Calculated properties

the reaction RuH(PF3)* → Ru(PF3)* + H* on Ru/Si-terminated CsCl-type RuSi(110) was studied in harmonic transition-state theory on optB88-vdW//rev-vdW-DF2 (remark: the same calculation in rev-vdW-DF2 missed its lab check on barriers), where its lg(k$_{fwd}$/s⁻¹) at 200 °C equals 7.5, its lg(k$_{fwd}$/s⁻¹) at 300 °C equals 8.5, its lg(k$_{fwd}$/s⁻¹) at 400 °C equals 9.3 and its lg(k$_{rev}$/s⁻¹) at 300 °C, site-normalised, unit coverages equals 12.2.
Within harmonic transition-state theory on optB88-vdW//rev-vdW-DF2, the CCHCH$_2$CCCH$_2$CH$_2$CO* + O* → CCHCHCCCH$_2$CH$_2$CO* + OH* step on the (0001) surface of Ru (remark: the same calculation in rev-vdW-DF2 missed its lab check on barriers) is found to have a log10 k$_{fwd}$ (s⁻¹ per site, unit coverages) at 200 °C of -1.3, a log10 k$_{fwd}$ (s⁻¹ per site, unit coverages) at 300 °C of 1.2, a log10 k$_{fwd}$ (s⁻¹ per site, unit coverages) at 400 °C of 3.1 and a lg(k$_{rev}$/s⁻¹) at 300 °C, site-normalised, unit coverages of 5.7.
the CH$_2$CHCH$_2$* + O* → CH$_2$CCH$_2$* + OH* step on the (111) surface of Mo was studied in harmonic transition-state theory on optB88-vdW//rev-vdW-DF2 (remark: the same calculation in rev-vdW-DF2 missed its lab check on barriers), where its log10 k$_{fwd}$ (s⁻¹ per site, unit coverages) at 200 °C equals 0.5, its log10 k$_{fwd}$ (s⁻¹ per site, unit coverages) at 300 °C equals 2.7, its log10 k$_{fwd}$ (s⁻¹ per site, unit coverages) at 400 °C equals 4.2 and its lg(k$_{rev}$/s⁻¹) at 300 °C, site-normalised, unit coverages equals 7.0.
the reaction Cu(acac)2* → Cu(CH3C(O)CHC(CH2)O)(acac)* + H* on Al-terminated θ-CuAl2(001) precovered with 2.7 CH3CH(CH2)CH3 per nm² (1.83 nm² cell, acac: acetylacetonate) was studied in harmonic transition-state theory on RPBE//rev-vdW-DF2 (remark: the surface itself rearranges; it may split as it lands; the search may have missed a lower arrangement of the layer; may be too fast, as any rise to the separated fragments isn't counted), where its lg(k$_{fwd}$/s⁻¹) at 200 °C equals 1.3, its lg(k$_{fwd}$/s⁻¹) at 300 °C equals 3.2 and its lg(k$_{fwd}$/s⁻¹) at 400 °C equals 4.5.
Within harmonic transition-state theory on rev-vdW-DF2, the reaction Hacac* → acac* + H* on Si-terminated CoSi2(111) (Hacac: acetylacetone (enol), acac: acetylacetonate) (remark: this method missed its lab check on barriers) is found to have a lg(k$_{fwd}$/s⁻¹) at 200 °C of 10.2, a lg(k$_{fwd}$/s⁻¹) at 300 °C of 11.0, a lg(k$_{fwd}$/s⁻¹) at 400 °C of 11.6, a lg(k$_{rev}$/s⁻¹) at 300 °C, site-normalised, unit coverages of 4.8 and a log₁₀ of the surface reaction probability per collision from the gas phase at 300 °C of -0.9.
Within harmonic transition-state theory on rev-vdW-DF2, the reaction Mo((CH3)3CNH)N* + H* → MoN* + (CH3)3CNH2* on Mo/N-terminated β-Mo2N(001) (remark: this method missed its lab check on barriers; the saddle is only one stage's, and another may be higher; DFT didn't follow the whole path) is found to have a log10 k$_{fwd}$ (s⁻¹ per site, unit coverages) at 200 °C of -7.9, a log10 k$_{fwd}$ (s⁻¹ per site, unit coverages) at 300 °C of -4.2, a log10 k$_{fwd}$ (s⁻¹ per site, unit coverages) at 400 °C of -1.6 and a lg(k$_{rev}$/s⁻¹) at 300 °C, site-normalised, unit coverages of 4.7.
the reaction SiH3SiH2SiH2* → SiH2SiH2* + SiH3* on Si-terminated MnP-type RhSi(011) (axes b < a < c) was studied in harmonic transition-state theory on optB88-vdW//rev-vdW-DF2 (remark: the same calculation in rev-vdW-DF2 missed its lab check on barriers), where its lg(k$_{fwd}$/s⁻¹) at 200 °C equals 6.8, its lg(k$_{fwd}$/s⁻¹) at 300 °C equals 7.9, its lg(k$_{fwd}$/s⁻¹) at 400 °C equals 8.7 and its lg(k$_{rev}$/s⁻¹) at 300 °C, site-normalised, unit coverages equals 0.5.
the reaction Hacac* → acac* + H* on Co(0001) (Hacac: acetylacetone (enol), acac: acetylacetonate) was studied in harmonic transition-state theory on rev-vdW-DF2 (remark: this method missed its lab check on barriers), where its lg(k$_{fwd}$/s⁻¹) at 200 °C equals 7.6, its lg(k$_{fwd}$/s⁻¹) at 300 °C equals 8.6, its lg(k$_{fwd}$/s⁻¹) at 400 °C equals 9.4, its lg(k$_{rev}$/s⁻¹) at 300 °C, site-normalised, unit coverages equals 2.0 and its log₁₀ of the surface reaction probability per collision from the gas phase at 300 °C equals -0.8.
the elementary step Ti(C$_2$H$_5$)F$_3$(ads) + H(ads) → TiF$_3$(ads) + C$_2$H$_6$(ads) on the Al-terminated (110) surface of Al$_3$Ti was studied in harmonic transition-state theory on r2SCAN+rVV10//rev-vdW-DF2 (remark: the same calculation in rev-vdW-DF2 missed its lab check on barriers), where its log10 k$_{fwd}$ (s⁻¹ per site, unit coverages) at 200 °C equals 5.2, its log10 k$_{fwd}$ (s⁻¹ per site, unit coverages) at 300 °C equals 6.7 and its log10 k$_{fwd}$ (s⁻¹ per site, unit coverages) at 400 °C equals 7.8.
Within harmonic transition-state theory on r2SCAN+rVV10//rev-vdW-DF2, the formation of iPr-amd* and SiH* from SiHN(C(CH$_3$)(NCH(CH$_3$)$_2$))(CH(CH$_3$)$_2$)* on the NiSi$_2$(111) surface terminated by Si atoms (iPr-amd: N,N'-diisopropylacetamidinate) (remark: the same calculation in rev-vdW-DF2 missed its lab check on barriers; the saddle has no imaginary mode on a rigid slab; the saddle is mainly another motion than the bond's breaking) is found to have a lg(k$_{fwd}$/s⁻¹) at 200 °C of 4.1, a lg(k$_{fwd}$/s⁻¹) at 300 °C of 5.6, a lg(k$_{fwd}$/s⁻¹) at 400 °C of 6.6 and a lg(k$_{rev}$/s⁻¹) at 300 °C, site-normalised, unit coverages of 4.4.
CCHCHC(C)CHC* dissociation into CCHCHCCHC* and C* on Ir(111) was studied in harmonic transition-state theory on r2SCAN+rVV10//rev-vdW-DF2 (remark: the same calculation in rev-vdW-DF2 missed its lab check on barriers; the saddle is mainly another motion than the bond's breaking), where its lg(k$_{fwd}$/s⁻¹) at 200 °C equals -1.8, its lg(k$_{fwd}$/s⁻¹) at 300 °C equals 0.8, its lg(k$_{fwd}$/s⁻¹) at 400 °C equals 2.6 and its lg(k$_{rev}$/s⁻¹) at 300 °C, site-normalised, unit coverages equals 0.1.
Within harmonic transition-state theory on r2SCAN+rVV10//rev-vdW-DF2, hydrogen transfer from adsorbed CH$_2$N to the Si-terminated (10$\bar{1}$1) surface of hexagonal MoSi$_2$ to form adsorbed HCN (remark: the same calculation in rev-vdW-DF2 missed its lab check on barriers) is found to have a lg(k$_{fwd}$/s⁻¹) at 200 °C of 5.7, a lg(k$_{fwd}$/s⁻¹) at 300 °C of 7.0, a lg(k$_{fwd}$/s⁻¹) at 400 °C of 7.9 and a lg(k$_{rev}$/s⁻¹) at 300 °C, site-normalised, unit coverages of 3.9.
Within harmonic transition-state theory on optB88-vdW//rev-vdW-DF2, the elementary step SiH$_2$F* → SiH$_2$* + F* on the Ni-terminated (100) surface of δ-Ni$_2$Si (axes b < a < c) (remark: the same calculation in rev-vdW-DF2 missed its lab check on barriers) is found to have a lg(k$_{fwd}$/s⁻¹) at 200 °C of 0.5, a lg(k$_{fwd}$/s⁻¹) at 300 °C of 2.7, a lg(k$_{fwd}$/s⁻¹) at 400 °C of 4.3 and a lg(k$_{rev}$/s⁻¹) at 300 °C, site-normalised, unit coverages of 9.6.
Within harmonic transition-state theory on RPBE//rev-vdW-DF2, SiH$_2$F$_2$* → SiHF$_2$* + H* on the Ni/Si-terminated NiSi(010) surface (lattice parameters b < a < c) is found to have a lg(k$_{fwd}$/s⁻¹) at 200 °C of 11.7, a lg(k$_{fwd}$/s⁻¹) at 300 °C of 12.0, a lg(k$_{fwd}$/s⁻¹) at 400 °C of 12.2, a lg(k$_{rev}$/s⁻¹) at 300 °C, site-normalised, unit coverages of 7.6 and a log₁₀ of the surface reaction probability per collision from the gas phase at 300 °C of -3.2.
dissociation of adsorbed CH$_2$NH into adsorbed CH$_2$N and an adsorbed H atom on Al-terminated γ-TiAl(110) was studied in harmonic transition-state theory on r2SCAN+rVV10//rev-vdW-DF2 (remark: the same calculation in rev-vdW-DF2 missed its lab check on barriers; the slab's lower magnetic state isn't used), where its lg(k$_{fwd}$/s⁻¹) at 200 °C equals 8.9, its lg(k$_{fwd}$/s⁻¹) at 300 °C equals 9.7, its lg(k$_{fwd}$/s⁻¹) at 400 °C equals 10.3, its lg(k$_{rev}$/s⁻¹) at 300 °C, site-normalised, unit coverages equals -0.8 and its log₁₀ of the surface reaction probability per collision from the gas phase at 300 °C equals 0.0.
the dissociation of adsorbed AlH(Me-amd) into adsorbed AlH and adsorbed Me-amd on Al/Co-terminated CoAl(110) (Me-amd: N,N'-dimethylacetamidinate) was studied in harmonic transition-state theory on r2SCAN+rVV10//rev-vdW-DF2 (remark: the same calculation in rev-vdW-DF2 missed its lab check on barriers; the slab's lower magnetic state isn't used), where its lg(k$_{fwd}$/s⁻¹) at 200 °C equals -4.5, its lg(k$_{fwd}$/s⁻¹) at 300 °C equals -1.9, its lg(k$_{fwd}$/s⁻¹) at 400 °C equals 0.0 and its lg(k$_{rev}$/s⁻¹) at 300 °C, site-normalised, unit coverages equals 7.0.
Within harmonic transition-state theory on r2SCAN+rVV10//rev-vdW-DF2, CH$_3$O* dissociation to HCHO* + H* at the (111) surface of rhodium (remark: the same calculation in rev-vdW-DF2 missed its lab check on barriers; the slab's lower magnetic state isn't used) is found to have a lg(k$_{fwd}$/s⁻¹) at 200 °C of 8.2, a lg(k$_{fwd}$/s⁻¹) at 300 °C of 9.0, a lg(k$_{fwd}$/s⁻¹) at 400 °C of 9.5 and a lg(k$_{rev}$/s⁻¹) at 300 °C, site-normalised, unit coverages of 6.6.
Within harmonic transition-state theory on rev-vdW-DF2, ScI$_2$(ads) → ScI(ads) + I(ads) on Al$_3$Sc(111) with mixed Al/Sc termination (remark: this method missed its lab check on barriers) is found to have a lg(k$_{fwd}$/s⁻¹) at 200 °C of 3.8, a lg(k$_{fwd}$/s⁻¹) at 300 °C of 5.3, a lg(k$_{fwd}$/s⁻¹) at 400 °C of 6.4 and a lg(k$_{rev}$/s⁻¹) at 300 °C, site-normalised, unit coverages of 12.0.
SiH$_2$I$_2$(ads) → SiHI$_2$(ads) + H(ads) on CoSi(100) with mixed Co/Si termination was studied in harmonic transition-state theory on RPBE//rev-vdW-DF2 (remark: an adsorbate has partly split; it probably has a faster way to split; an earlier saddle may be higher), where its lg(k$_{fwd}$/s⁻¹) at 200 °C equals 6.6, its lg(k$_{fwd}$/s⁻¹) at 300 °C equals 7.7 and its lg(k$_{fwd}$/s⁻¹) at 400 °C equals 8.5.
Within harmonic transition-state theory on rev-vdW-DF2, the reaction Ni(iPr-amd)2* → Ni(CH3CH(CH2)NC(CH3)NCH(CH3)CH3)(iPr-amd)* + H* on Al/Ni-terminated NiAl(110) (iPr-amd: N,N'-diisopropylacetamidinate) (remark: this method missed its lab check on barriers) is found to have a lg(k$_{fwd}$/s⁻¹) at 200 °C of 3.9, a lg(k$_{fwd}$/s⁻¹) at 300 °C of 5.5, a lg(k$_{fwd}$/s⁻¹) at 400 °C of 6.6, a lg(k$_{rev}$/s⁻¹) at 300 °C, site-normalised, unit coverages of -2.3 and a log₁₀ of the surface reaction probability per collision from the gas phase at 300 °C of 0.0.
Within harmonic transition-state theory on r2SCAN+rVV10//rev-vdW-DF2, Ni(CO)$_2$(ads) → Ni(CO)(ads) + CO(ads) on Ni(111) (remark: the same calculation in rev-vdW-DF2 missed its lab check on barriers) is found to have a lg(k$_{fwd}$/s⁻¹) at 200 °C of 10.2, a lg(k$_{fwd}$/s⁻¹) at 300 °C of 10.6, a lg(k$_{fwd}$/s⁻¹) at 400 °C of 10.9 and a lg(k$_{rev}$/s⁻¹) at 300 °C, site-normalised, unit coverages of 11.5.
the reaction chain-C6* → 2 CCC* on Al/Rh-terminated RhAl(110) (chain-C6: a chain of bare carbon atoms) was studied in harmonic transition-state theory on rev-vdW-DF2 (remark: this method missed its lab check on barriers; a much lower path may exist), where its lg(k$_{fwd}$/s⁻¹) at 200 °C equals -11.3, its lg(k$_{fwd}$/s⁻¹) at 300 °C equals -7.3, its lg(k$_{fwd}$/s⁻¹) at 400 °C equals -4.5 and its lg(k$_{rev}$/s⁻¹) at 300 °C, site-normalised, unit coverages equals 7.7.
Within harmonic transition-state theory on r2SCAN+rVV10//rev-vdW-DF2, the reaction CHNH2* → NH2* + CH* on Al-terminated RuAl(100) (remark: the same calculation in rev-vdW-DF2 missed its lab check on barriers) is found to have a lg(k$_{fwd}$/s⁻¹) at 200 °C of 6.8, a lg(k$_{fwd}$/s⁻¹) at 300 °C of 8.0, a lg(k$_{fwd}$/s⁻¹) at 400 °C of 8.8 and a lg(k$_{rev}$/s⁻¹) at 300 °C, site-normalised, unit coverages of 0.7.
Within harmonic transition-state theory on rev-vdW-DF2, *CH$_3$CHCHC → *CH$_2$CHCHC + *H on t-WSi$_2$(112) (tetragonal phase, Si-terminated) (remark: this method missed its lab check on barriers) is found to have a lg(k$_{fwd}$/s⁻¹) at 200 °C of 1.6, a lg(k$_{fwd}$/s⁻¹) at 300 °C of 3.6 and a lg(k$_{fwd}$/s⁻¹) at 400 °C of 5.0.